BaSnS3 (R-3c) by r²SCAN+D3(BJ)-ATM -> formation energy from the elements -1.32 eV atom⁻¹
Al1 Ba1 Ga3 O8 Sr1 (P3) by r²SCAN+D4 -> formation energy from the elements -2.70 eV atom⁻¹
ordered Sr<sub>0.5</sub>Ca<sub>0.5</sub>S (R-3m) by AM05 -> electron band mass 0.40 m_0
Cs2 I4 K1 Rb1 (Cmmm) by DFT-PBEsol -> average high-frequency dielectric constant 2.883, direction-averaged n(0) 1.698
Mg2 P1 Ru2 (P4/mbm) by vdW-DF-cx (remark: doubtful: it includes the strain energy of another functional's geometry) -> formation energy from the elements -0.37 eV atom⁻¹
Al1 B1 Ga2 P4 (Amm2) by DFT (r2SCAN) -> V/N 18.1 Å³ per atom
Ac1 F2 I1 (P-3m1), -1.6% [1-100] uniaxial strain by r²SCAN+D3(BJ) -> V/N 24.0 Å³ per atom
TaRuNiCu (P-1) by DFT (r2SCAN) -> lattice parameter a 3.503 Å, cell length b 3.786 Å, cell length c 3.973 Å, crystal density 12.74 g/cm³, mean nearest-neighbour (NN) spacing 2.579 Å, average distance d<sub>avg</sub> from Ta to the 12 nearest atoms 2.657 Å
In2Ga2S3Se (R3m), +2% biaxial strain in the (0001) plane by SevenNet-0+D3(BJ) (machine-learned potential) -> V/N 25.6 Å³ per atom
Al3 Ga2 Ge1 La6 (C2) by DFT-PBEsol -> density of electronic states g(E) within roughly 0.4 eV on either side of the Fermi level 1.031 states/eV per atom, highest Γ-point phonon frequency of the simulation cell 284.3 cm⁻¹
CuAlTe<sub>2</sub> (copper aluminum ditelluride) (I-42d), (001) plane strained biaxially by -1.6% by PBEsol+D3 (remark: without LO-TO splitting) -> highest phonon wavenumber at q = 0 (without LO–TO splitting) 344 cm⁻¹
TiAuAl (P-62m) by optB86b-vdW -> density of electronic states g(E) within roughly 0.2 eV on either side of the Fermi level 0.983 states/eV per atom
Al1 Pb1 Pt1 (F-43m) by DFT-PBEsol -> calculated E<sub>gap</sub> 0.00 eV
Al3 Cu2 (P-3m1) by SCAN -> formation energy from the elements -0.26 eV atom⁻¹
HfTiMo2N4 (P2/m) by PET-MAD-S 1.6 (machine-learned potential) -> V/N 10.4 Å³ per atom
ordered HgTe<sub>0.25</sub>S<sub>0.75</sub> (P-43m) by PET-OMat-S+D3(BJ) (machine-learned potential) -> V/N 28.2 Å³ per atom
ordered Rb<sub>1.5</sub>K<sub>0.5</sub>S (P-4m2) by DFT-PBEsol (remark: without LO-TO splitting) -> highest phonon wavenumber at q = 0 (without LO–TO splitting) 181 cm⁻¹
Co1 Ga1 Pd1 Ti1 (F-43m) by MACE-MPA-0 (machine-learned potential) -> V/N 13.8 Å³ per atom
Ge1 N1 Ti2 (P6<sub>3</sub>/mmc) by DFT (r2SCAN) -> lattice parameter a 3.024 Å, cell length c 12.88 Å, crystal density 5.939 g/cm³, mean nearest-neighbour (NN) spacing 2.245 Å
Cd1 In2 O6 Si1 (R-3) by hybrid DFT (HSE06) -> calculated minimum direct band gap 3.042 eV, reciprocal of the direction-averaged inverse hole effective mass 1.506 m_0
C1 F2 La2 (P-3m1) by PET-MAD-S 1.6 (machine-learned potential) -> formation energy from the elements -2.59 eV atom⁻¹
Al2 Ga1 P3 (P3m1), +1% [0001] uniaxial strain by DFT-PBEsol -> lattice parameter a 3.854 Å, cell length c 9.550 Å, crystal density 2.929 g/cm³, mean nearest-neighbour (NN) spacing 2.366 Å, shortest Ga–neighbor distance in the first coordination shell 2.365 Å, longest Ga bond length in the first coordination shell 2.371 Å
As1 Ga3 In1 P3 (Cm) by hybrid DFT (HSE06) -> calculated E<sub>gap</sub> 1.80 eV
Mg2Cd2TeS3 (Cm) by DFT-PBEsol -> V/N 25.8 Å³ per atom